{"formula": "one Y atom on free-standing monolayer 1H-TaS2 with O in place of one S of the upper face", "case": "at the transition state for passing through", "xc": "rev-vdW-DF2", "minimum Y–Ta separation [angstrom]": 3.21, "deformation energy of the sheet [eV]": 6.76}